Calculated properties

Task: estimate the r²SCAN+rVV10 result for ZnMnTe2 [P-4m2].
Answer: 5p-projected electron count per Te site in the occupied bands 5.0 and band center ε_5p − E_VBM of occupied Te states -2.14 eV

Task: estimate the r2SCAN result for SmP3O9 [#20].
Answer: 5d-projected electron count per Sm site in the occupied bands 1.1, band center ε_5d − E_VBM of occupied Sm states -3.74 eV, 3p-projected electron count per P site in the occupied bands 1.1, band center ε_3p − E_VBM of occupied P states -5.90 eV, 2p-projected electron count per O site in the occupied bands 5.0 and band center ε_2p − E_VBM of occupied O states -3.02 eV

Q: What does r2SCAN give for ZrV6Sn6 [P6/mmm]?
A: The 5p-projected electron count per Sn site in the occupied bands is 2.9 and the centre of gravity of the occupied Sn 5p states with respect to the Fermi energy is -3.20 eV.

Task: estimate the r2SCAN result for NbSnF6 [#12].
Answer: 5s-projected electron count per Sn site in the occupied bands 1.9, band center ε_5s − E_VBM of occupied Sn states -5.59 eV, 5p-projected electron count per Sn site in the occupied bands 0.6, band center ε_5p − E_VBM of occupied Sn states -7.69 eV, 4d-projected electron count per Nb site in the occupied bands 2.5 and band center ε_4d − E_VBM of occupied Nb states -5.67 eV

Q: What does r²SCAN+rVV10 give for WNbSe4 [#187]?
A: The 4d-projected electron count per Nb site in the occupied bands is 4.1, the centre of gravity of the occupied Nb 4d states with respect to the Fermi energy is -2.91 eV, the 5d-projected electron count per W site in the occupied bands is 5.0, the centre of gravity of the occupied W 5d states with respect to the Fermi energy is -3.03 eV, the 4p-projected electron count per Se site in the occupied bands is 4.3 and the centre of gravity of the occupied Se 4p states with respect to the Fermi energy is -3.30 eV.

Q: What does r²SCAN+U give for W2Ca3Si3O12 [#230]?
A: The 5d-projected electron count per W site in the occupied bands is 4.0, the band center ε_5d − E_VBM of occupied W states is -2.84 eV, the 3p-projected electron count per Si site in the occupied bands is 0.9, the band center ε_3p − E_VBM of occupied Si states is -6.33 eV, the 2p-projected electron count per O site in the occupied bands is 5.2 and the band center ε_2p − E_VBM of occupied O states is -4.73 eV.

Q: What does r2SCAN give for La2Ag4InGa3 [P-4m2]?
A: The 4p-projected electron count per Ga site in the occupied bands is 2.4 and the centre of gravity of the occupied Ga 4p states with respect to the Fermi energy is -2.26 eV.

Q: What does r2SCAN give for CoZrGe [#189]?
A: The 4d-projected electron count per Zr site in the occupied bands is 3.2, the centre of gravity of the occupied Zr 4d states with respect to the Fermi energy is -2.62 eV, the 3d-projected electron count per Co site in the occupied bands is 7.8, the centre of gravity of the occupied Co 3d states with respect to the Fermi energy is -2.19 eV, the 4s-projected electron count per Ge site in the occupied bands is 1.3 and the centre of gravity of the occupied Ge 4s states with respect to the Fermi energy is -9.56 eV.

Q: What does r2SCAN give for MgZr2Co3 [P4/mmm]?
A: The 4d-projected electron count per Zr site in the occupied bands is 3.3, the centre of gravity of the occupied Zr 4d states with respect to the Fermi energy is -2.32 eV, the 3d-projected electron count per Co site in the occupied bands is 7.8 and the centre of gravity of the occupied Co 3d states with respect to the Fermi energy is -2.16 eV.

Task: estimate the r2SCAN result for La4N3F [#65].
Answer: 2p-projected electron count per F site in the occupied bands 5.4 and centre of gravity of the occupied F 2p states with respect to the Fermi energy -8.40 eV

Q: What does r2SCAN give for Pt2BaGe2 [#63]?
A: The 4p-projected electron count per Ge site in the occupied bands is 3.0 and the centre of gravity of the occupied Ge 4p states with respect to the Fermi energy is -3.35 eV.

Q: What does r²SCAN+rVV10 give for Cs2Mg3SiAs4 [C222]?
A: The 5p-projected electron count per Cs site in the occupied bands is 6.0, the band center ε_5p − E_VBM of occupied Cs states is -8.76 eV, the 3p-projected electron count per Si site in the occupied bands is 2.5, the 4s-projected electron count per As site in the occupied bands is 1.7, the band center ε_4s − E_VBM of occupied As states is -9.86 eV and the 4p-projected electron count per As site in the occupied bands is 4.5.

Task: estimate the r2SCAN result for SnNi2LaSb [#129].
Answer: 5p-projected electron count per Sb site in the occupied bands 3.6 and centre of gravity of the occupied Sb 5p states with respect to the Fermi energy -3.61 eV

Q: What does r²SCAN+rVV10 give for SnHgAg2TeS3 [#8]?
A: The 5p-projected electron count per Sn site in the occupied bands is 2.0, the 5s-projected electron count per Te site in the occupied bands is 1.8, the band center ε_5s − E_VBM of occupied Te states is -11.29 eV, the 5p-projected electron count per Te site in the occupied bands is 4.6, the band center ε_5p − E_VBM of occupied Te states is -2.57 eV and the 3p-projected electron count per S site in the occupied bands is 4.8.

Task: estimate the r²SCAN+rVV10 result for K3PdCl5 [P4/mbm].
Answer: 3p-projected electron count per K site in the occupied bands 6.0, band center ε_3p − E_VBM of occupied K states -12.05 eV, 4d-projected electron count per Pd site in the occupied bands 8.8, band center ε_4d − E_VBM of occupied Pd states -1.68 eV, 3p-projected electron count per Cl site in the occupied bands 5.6 and band center ε_3p − E_VBM of occupied Cl states -2.00 eV

Task: estimate the r2SCAN result for Zn2Cu15Sr2 [#166].
Answer: 3d-projected electron count per Cu site in the occupied bands 9.8, centre of gravity of the occupied Cu 3d states with respect to the Fermi energy -3.12 eV, 3d-projected electron count per Zn site in the occupied bands 10 and centre of gravity of the occupied Zn 3d states with respect to the Fermi energy -7.74 eV

Task: estimate the r2SCAN result for MgAcON [#29].
Answer: 2p-projected electron count per N site in the occupied bands 4.1 and band center ε_2p − E_VBM of occupied N states -1.23 eV

Q: What does r2SCAN give for Mg9Si5 [#167]?
A: The 3p-projected electron count per Si site in the occupied bands is 4.2 and the centre of gravity of the occupied Si 3p states with respect to the Fermi energy is -2.84 eV.

Q: What does r2SCAN give for InAu4Sc [#65]?
A: The 3d-projected electron count per Sc site in the occupied bands is 1.9, the centre of gravity of the occupied Sc 3d states with respect to the Fermi energy is -2.53 eV, the 5d-projected electron count per Au site in the occupied bands is 9.7, the centre of gravity of the occupied Au 5d states with respect to the Fermi energy is -4.74 eV, the 5s-projected electron count per In site in the occupied bands is 1.3 and the centre of gravity of the occupied In 5s states with respect to the Fermi energy is -6.33 eV.

Q: What does r2SCAN give for Pt2EuNaP2 [#194]?
A: The 5d-projected electron count per Eu site in the occupied bands is 1.8, the 4f-projected electron count per Eu site in the occupied bands is 6.7, the centre of gravity of the occupied Eu 4f states with respect to the Fermi energy is -0.36 eV, the 5d-projected electron count per Pt site in the occupied bands is 9.0, the centre of gravity of the occupied Pt 5d states with respect to the Fermi energy is -3.63 eV and the 3p-projected electron count per P site in the occupied bands is 3.7.

Q: What does r2SCAN give for TaMgLaSrO6 [#216]?
A: The 2p-projected electron count per O site in the occupied bands is 5.1 and the band center ε_2p − E_VBM of occupied O states is -2.03 eV.

Task: estimate the r2SCAN result for Nb [Im-3m].
Answer: 4d-projected electron count per Nb site in the occupied bands 4.2 and centre of gravity of the occupied Nb 4d states with respect to the Fermi energy -1.64 eV

Task: estimate the r2SCAN result for YLaS3 [#62].
Answer: 5d-projected electron count per La site in the occupied bands 1.8, 4f-projected electron count per La site in the occupied bands 0.2, band center ε_4f − E_VBM of occupied La states -1.72 eV, 4d-projected electron count per Y site in the occupied bands 1.7, 3p-projected electron count per S site in the occupied bands 4.7 and band center ε_3p − E_VBM of occupied S states -2.07 eV

Task: estimate the r²SCAN+U result for Os2NiKO8 [#12].
Answer: 2p-projected electron count per O site in the occupied bands 4.8 and centre of gravity of the occupied O 2p states with respect to the Fermi energy -4.96 eV